DFT results

| formula | space group | case | theory | remark | specific surface energy [J/m²] |
|---|---|---|---|---|---|
| Au3Ag2Zn2(0 0 1) slab | C2/m | 18.9 Å film | optB88-vdW | doubtful: it includes the strain energy of another functional's geometry | 1.6 |
| ordered ScTe0.5Se0.5(11-20) slab | P-6m2 | 9.7 Å film | DFT (r2SCAN) | - | 0.8 |
| L10 NiFe | P4/mmm | (110) surface, 5.2 Å film | EAM (force field) | - | 1.7 |
| Ca2Pd2Au3(0 0 1) slab | C2/m | 19.2 Å film | DFT (PBEsol) | - | 1.2 |
| SrCuCo2F8(0 1 0) slab | Cmmm | 10.8 Å film | DFT (r2SCAN) | - | 0.4 |
| Ca2Au2Zn(1 0 0) slab | P4/mbm | 7.3 Å film | hybrid DFT (HSE06) | doubtful: it includes the strain energy of another functional's geometry | 0.7 |
| Fr2Te3(1 1 0) slab | Cmc21 | 6.9 Å film | PET-MAD-S 1.6 (machine-learned potential) | - | 0.2 |
| CaZnIn(10-10) slab | P-62m | 18.8 Å film | hybrid DFT (HSE06) | doubtful: it includes the strain energy of another functional's geometry | 0.7 |
| PtNi2 | I41/amd | (001) surface, 22.0 Å film | hybrid DFT (HSE06) | doubtful: it includes the strain energy of another functional's geometry | 1.1 |
| ScAl2Si | I-4m2 | (100) surface, 7.7 Å film | DFT (PBEsol) | - | 1.4 |
| Mn2SnF6(11-20) slab | P-31m | 11.1 Å film | r²SCAN+rVV10 | doubtful: it includes the strain energy of another functional's geometry | 0.4 |
| Y2MnGa3(10-10) slab | P63/mmc | 9.5 Å film | HSEsol | doubtful: it includes the strain energy of another functional's geometry | 1.3 |
| Fe4Zn3(0 0 1) slab | I4/mmm | 10.0 Å film | DFT (r2SCAN) | doubtful | 1.2 |
| SrMgIn3 | I-4m2 | (100) surface, 4.7 Å film | HISS | doubtful: it includes the strain energy of another functional's geometry | 0.7 |
| TiCo3Al2 | Cmmm | (010) surface, 6.1 Å film | DFT (r2SCAN) | - | 2.4 |
| ordered MgSe0.8Te0.2(1 0 0) slab | I-4m2 | 6.4 Å film | rVV10 | - | 0.6 |
| LaRuNiAs2(1 0 0) slab | P4/nmm | 8.5 Å film | DFT (LDA) | doubtful: it includes the strain energy of another functional's geometry | 1.6 |
| Ba2SrMg(1 1 0) slab | P4mm | 15.0 Å film | DFT (r2SCAN) | - | 0.4 |
| CoPt3(1 0 0) slab | I4/mmm | 7.6 Å film | BEEF-vdW | doubtful: it includes the strain energy of another functional's geometry | 2.0 |
| ordered Mg0.5Zn0.5Pd(1 1 0) slab | P4/mmm | 6.2 Å film | DFT (LDA) | doubtful: it includes the strain energy of another functional's geometry | 1.7 |
| Ti3W4(0001) slab | R-3m | 19.0 Å film | PET-OMAD-S (machine-learned potential) | - | 3.3 |
| Ag3Cu2Al2(11-20) slab | R3m | 5.6 Å film | DFT (LDA) | doubtful: it includes the strain energy of another functional's geometry | 1.3 |
| BaCaAu2As2 | P-3m1 | (11-20) surface, 11.1 Å film | optB88-vdW | doubtful: it includes the strain energy of another functional's geometry | 0.9 |
| Cu2CdGeSTe3(0 1 0) slab | Cm | 12.7 Å film | PET-MAD-S 1.6 (machine-learned potential) | - | 0.5 |